SrSc2Se4 [P2/m, no. 10] / r²SCAN+rVV10 / formation energy from the elements -2.1 eV/atom
SrAuGe3 [I4mm, no. 107] / r2SCAN meta-GGA / formation energy from the elements -0.4 eV/atom
YAg2Ge2 [I4/mmm] / r2SCAN meta-GGA / formation energy from the elements -0.4 eV/atom
Cs2NaMoCl6 double perovskite [Fm-3m, no. 225] / r²SCAN+U+rVV10 / formation energy from the elements -2.0 eV/atom
Y2Rh2Al [Immm, no. 71] / r2SCAN meta-GGA / formation energy from the elements -0.9 eV/atom
Zr7Co2Pd2 [Imm2] / r2SCAN meta-GGA / formation energy from the elements -0.3 eV/atom
Ag3RuBr6Cl2 [C2/m, no. 12] / r²SCAN+rVV10 / formation energy from the elements -0.4 eV/atom
EuFe2Cl8 [P2/c, no. 13] / r²SCAN+U+rVV10 / formation energy from the elements -1.5 eV/atom
RuO2F2 [P41212] / r2SCAN meta-GGA / formation energy from the elements -1.3 eV/atom
Ta3Nb2Fe2 [I4/mmm, no. 139] / r2SCAN meta-GGA / formation energy from the elements 0.0 eV/atom
La8P3Te3S [R-3m] / r²SCAN+rVV10 / formation energy from the elements -1.8 eV/atom
LaMn2Pt3 [P6/mmm, no. 191] / r2SCAN meta-GGA / formation energy from the elements -0.8 eV/atom
Tl2CuCl2F2 [Cmce, no. 64] / r²SCAN+U+rVV10 / formation energy from the elements -1.5 eV/atom
Th3AsN3 [R-3] / r2SCAN meta-GGA / formation energy from the elements -1.8 eV/atom
CuMn2O6 [P-31m, no. 162] / r²SCAN+U / formation energy from the elements -1.3 eV/atom
Ta2VIr [Fm-3m] / r2SCAN meta-GGA / formation energy from the elements -0.4 eV/atom
Ba3In2 [C2/c, no. 15] / r2SCAN meta-GGA / formation energy from the elements -0.5 eV/atom
Ra3Ti2O7 [I4/mmm] / r2SCAN meta-GGA / formation energy from the elements -3.2 eV/atom
Ba4Ga4SnSe12 [P-42_1c, no. 114] / r²SCAN+rVV10 / formation energy from the elements -1.4 eV/atom
CsCoCrCl6 [C2, no. 5] / r²SCAN+U+rVV10 / formation energy from the elements -1.5 eV/atom
PdAuSn4 [P2_1/c, no. 14] / r2SCAN meta-GGA / formation energy from the elements -0.2 eV/atom
Y2ZrInC [P4/mmm] / r2SCAN meta-GGA / formation energy from the elements -0.6 eV/atom
BaYTe2F [P4/mmm] / r²SCAN+rVV10 / formation energy from the elements -2.6 eV/atom
Pd4Pt3Cu2 [C2/m] / r2SCAN meta-GGA / formation energy from the elements 0.0 eV/atom
CrAlSi [Cm, no. 8] / r2SCAN meta-GGA / formation energy from the elements -0.1 eV/atom
Co28Ni [I-43m, no. 217] / r2SCAN meta-GGA / formation energy from the elements 0.0 eV/atom
FeTi5N6 [C2/m, no. 12] / r2SCAN meta-GGA / formation energy from the elements -1.6 eV/atom
La2CrO5 [Pnma, no. 62] / r²SCAN+U / formation energy from the elements -3.2 eV/atom
BaEuH2I2 [P4mm, no. 99] / r²SCAN+rVV10 / formation energy from the elements -1.4 eV/atom
Gd3CO2 [Immm, no. 71] / r2SCAN meta-GGA / formation energy from the elements -2.3 eV/atom
Gd4FeO4Se4 [C2/m, no. 12] / r2SCAN meta-GGA / formation energy from the elements -2.6 eV/atom
tetragonal ADA (NH6AsO4) / r2SCAN meta-GGA / formation energy from the elements -0.9 eV/atom; vs experimental value: formation enthalpy -0.91534 eV/atom (single crystal, 298.15 K)